Calculated properties

| Formula | Method | d(C_ads–Ir_surf), shortest [Å] | Longest C-C bond length in the adsorbate [Å] | C–H bond distance in the adsorbate [Å] |
|---|---|---|---|---|
| CH₃CHC on the (211) surface of iridium | rev-vdW-DF2 | 1.99 | 1.50 | 1.10 |